Calculated properties

r2SCAN run on La₂HfPt₄Ge₃ (No. 115) finished: average QTAIM atomic volume of La = 21.3 Å³, average QTAIM atomic volume of Hf = 14.7 Å³, average QTAIM atomic volume of Pt = 23.8 Å³, average QTAIM atomic volume of Ge = 16.4 Å³
r2SCAN+rVV10 run on K₂CaHgSb₂ (No. 72) finished: average QTAIM atomic volume of K = 24.9 Å³, average QTAIM atomic volume of Ca = 15.9 Å³, average QTAIM atomic volume of Hg = 29.8 Å³, average QTAIM atomic volume of Sb = 55.7 Å³
r2SCAN run on YRuIn (No. 189) finished: average QTAIM atomic volume of Y = 15.7 Å³, average QTAIM atomic volume of Ru = 25.9 Å³, average QTAIM atomic volume of In = 21.7 Å³
r2SCAN run on IrIn₆Ge₂ (No. 189) finished: average QTAIM atomic volume of Ir = 23.9 Å³, average QTAIM atomic volume of In = 21.1 Å³, average QTAIM atomic volume of Ge = 24.3 Å³
r2SCAN run on LiAuS (No. 70) finished: average QTAIM atomic volume of Li = 3.8 Å³, average QTAIM atomic volume of Au = 25.6 Å³, average QTAIM atomic volume of S = 27.8 Å³
r2SCAN run on YSc₂Ag (No. 71) finished: average QTAIM atomic volume of Y = 19.7 Å³, average QTAIM atomic volume of Sc = 19.2 Å³, average QTAIM atomic volume of Ag = 35.1 Å³
r2SCAN+rVV10 run on Rb₂NiPt₂Se₄ (No. 69) finished: average QTAIM atomic volume of Rb = 27.9 Å³, average QTAIM atomic volume of Ni = 14.2 Å³, average QTAIM atomic volume of Pt = 23.2 Å³, average QTAIM atomic volume of Se = 29.6 Å³
r2SCAN+U run on Na4CoPoO6 (P2/c) finished: average QTAIM atomic volume of Na = 7.9 Å³, average QTAIM atomic volume of Co = 9.7 Å³, average QTAIM atomic volume of Po = 12.0 Å³, average QTAIM atomic volume of O = 15.3 Å³
r2SCAN run on LaCuZnAl₂ (No. 44) finished: average QTAIM atomic volume of La = 22.8 Å³, average QTAIM atomic volume of Cu = 22.0 Å³, average QTAIM atomic volume of Zn = 19.1 Å³, average QTAIM atomic volume of Al = 16.7 Å³
r2SCAN+rVV10 run on leiteite zinc metaarsenite finished: average QTAIM atomic volume of Zn = 10.9 Å³, average QTAIM atomic volume of As = 16.0 Å³, average QTAIM atomic volume of O = 14.0 Å³
r2SCAN run on Hf₂AlN MAX phase (No. 194) finished: average QTAIM atomic volume of Hf = 14.4 Å³, average QTAIM atomic volume of Al = 21.9 Å³, average QTAIM atomic volume of N = 11.7 Å³
r2SCAN+rVV10 run on La₃CBr₅ (No. 15) finished: average QTAIM atomic volume of La = 22.3 Å³, average QTAIM atomic volume of C = 19.0 Å³, average QTAIM atomic volume of Br = 36.4 Å³
r2SCAN run on Ba3Sc2ZrO9 (P-3m1) finished: average QTAIM atomic volume of Ba = 22.7 Å³, average QTAIM atomic volume of Sc = 8.1 Å³, average QTAIM atomic volume of Zr = 9.8 Å³, average QTAIM atomic volume of O = 14.1 Å³
r2SCAN run on Hf₂Pd₂Ge (No. 127) finished: average QTAIM atomic volume of Hf = 13.9 Å³, average QTAIM atomic volume of Pd = 20.5 Å³, average QTAIM atomic volume of Ge = 21.5 Å³
r2SCAN run on BaCu₂HfS₄ (No. 23) finished: average QTAIM atomic volume of Ba = 27.6 Å³, average QTAIM atomic volume of Cu = 16.1 Å³, average QTAIM atomic volume of Hf = 14.2 Å³, average QTAIM atomic volume of S = 29.3 Å³
r2SCAN run on BiMgF₆ (No. 163) finished: average QTAIM atomic volume of Bi = 14.4 Å³, average QTAIM atomic volume of Mg = 4.5 Å³, average QTAIM atomic volume of F = 15.4 Å³
r2SCAN run on K2LiRhH6 (P-3m1) finished: average QTAIM atomic volume of K = 22.8 Å³, average QTAIM atomic volume of Li = 3.5 Å³, average QTAIM atomic volume of Rh = 17.9 Å³, average QTAIM atomic volume of H = 11.9 Å³
r2SCAN run on Ba3(SeO3)2I2 (C2/c) finished: average QTAIM atomic volume of Ba = 25.8 Å³, average QTAIM atomic volume of Se = 18.4 Å³, average QTAIM atomic volume of I = 51.6 Å³, average QTAIM atomic volume of O = 16.6 Å³
r2SCAN+U run on TlCoF3 (Pm-3m) finished: average QTAIM atomic volume of Tl = 24.1 Å³, average QTAIM atomic volume of Co = 9.1 Å³, average QTAIM atomic volume of F = 12.5 Å³
r2SCAN+rVV10 run on Cs₂LiBiBr₆ (No. 225) finished: average QTAIM atomic volume of Cs = 39.6 Å³, average QTAIM atomic volume of Li = 3.9 Å³, average QTAIM atomic volume of Bi = 21.0 Å³, average QTAIM atomic volume of Br = 39.2 Å³
r2SCAN+rVV10 run on HgCdTe₂ (No. 160) finished: average QTAIM atomic volume of Hg = 29.9 Å³, average QTAIM atomic volume of Cd = 24.7 Å³, average QTAIM atomic volume of Te = 42.0 Å³
r2SCAN run on ZrCo6As4 (P-6m2) finished: average QTAIM atomic volume of Zr = 13.6 Å³, average QTAIM atomic volume of Co = 11.1 Å³, average QTAIM atomic volume of As = 15.7 Å³
r2SCAN run on Ni₃Sn₂Se₂ (No. 166) finished: average QTAIM atomic volume of Ni = 12.6 Å³, average QTAIM atomic volume of Sn = 20.5 Å³, average QTAIM atomic volume of Se = 21.4 Å³
r2SCAN run on Mo2FeGaN (P4/mmm) finished: average QTAIM atomic volume of Mo = 14.7 Å³, average QTAIM atomic volume of Fe = 11.1 Å³, average QTAIM atomic volume of Ga = 14.9 Å³, average QTAIM atomic volume of N = 8.1 Å³
r2SCAN run on LaPtSn₃ (No. 11) finished: average QTAIM atomic volume of La = 23.5 Å³, average QTAIM atomic volume of Pt = 25.8 Å³, average QTAIM atomic volume of Sn = 26.2 Å³
r2SCAN run on RaGd2PtO5 (P4/mbm) finished: average QTAIM atomic volume of Ra = 24.7 Å³, average QTAIM atomic volume of Gd = 13.9 Å³, average QTAIM atomic volume of Pt = 18.2 Å³, average QTAIM atomic volume of O = 12.3 Å³
r2SCAN run on ZnIn₅Ga (No. 15) finished: average QTAIM atomic volume of Zn = 19.0 Å³, average QTAIM atomic volume of In = 25.5 Å³, average QTAIM atomic volume of Ga = 21.6 Å³
r2SCAN+rVV10 run on CdC2H3PO3·H2O (Pmn21) finished: average QTAIM atomic volume of Cd = 14.4 Å³, average QTAIM atomic volume of H = 4.5 Å³, average QTAIM atomic volume of C = 13.7 Å³, average QTAIM atomic volume of P = 3.5 Å³, average QTAIM atomic volume of O = 15.5 Å³
r2SCAN+rVV10 run on C₁₈H₁₈S₄ (No. 14) finished: average QTAIM atomic volume of C = 10.5 Å³, average QTAIM atomic volume of H = 6.1 Å³, average QTAIM atomic volume of S = 26.0 Å³
r2SCAN run on BaPtCu (No. 187) finished: average QTAIM atomic volume of Ba = 26.0 Å³, average QTAIM atomic volume of Pt = 29.6 Å³, average QTAIM atomic volume of Cu = 18.5 Å³
r2SCAN+rVV10 run on NaLi2PuBi2 (P-3m1) finished: average QTAIM atomic volume of Na = 9.7 Å³, average QTAIM atomic volume of Li = 4.0 Å³, average QTAIM atomic volume of Pu = 25.8 Å³, average QTAIM atomic volume of Bi = 52.4 Å³
r2SCAN run on Pt₂CoGe (No. 69) finished: average QTAIM atomic volume of Pt = 17.2 Å³, average QTAIM atomic volume of Co = 10.4 Å³, average QTAIM atomic volume of Ge = 11.6 Å³